Simulation summary

crystal	symmetry	method	remark	volume [A^3/atom]
RbCs2As	Fm-3m	LDA	-	37.4
magnesium hexafluorotitanate	R-3	PBEsol	doubtful: two programs disagree under PBEsol	14.3